DFT results

formula & symmetry & method & result & experimental value \\
\hline
Au2ZnBr3Cl & Ima2, #46 & r2SCAN, static, by perturbation theory & powder d_eff in the static limit 2.50 pm/V; maximum static nonlinear optical coefficient d over all directions for parallel polarisations 4.21 pm/V & - \\
CdBi2S4 & Fd-3m, #227 & PBE, averaged at 300 K & ⟨m_h*⟩ 1.086 m₀ & - \\
InTi7H2 & P-6m2, #187 & DFT-PBEsol & net spin moment 0.00 μB/atom & - \\
Ni2SbTe2 & P-3m1, #164 & r2SCAN+rVV10 & ρ_calc 7.62 g/cm3; energy relative to competing phases 201 meV/atom; E_coh 3.61 eV atom⁻¹; DOS at the Fermi level 0.68 per eV per atom & - \\
NaCsGe2 & C2/c, #15 & a learned potential, which relaxed it where DFT didn't & average atomic volume at the MLIP-relaxed geometry 33.86 Å³/atom; formation energy after relaxation with a machine-learned potential only -0.208 eV atom⁻¹; ML-predicted energy above hull at the ML-relaxed geometry 18 meV/atom & - \\
Ir3ZrB & Pm-3m, #221 & DFT-r2SCAN & net spin moment 0.00 μB/atom & - \\
D019 MgCd3 & P63/mmc & linear response in PBEsol & electron-phonon interaction constant λ 0.36 & electron–phonon coupling constant = 0.33 (ordered hcp, approximate, from point-contact EPI function, point-contact spectroscopy) \\
In2Sb & P-3m1, #164 & DFT-PBEsol & heat of formation 0.00 eV atom⁻¹ & - \\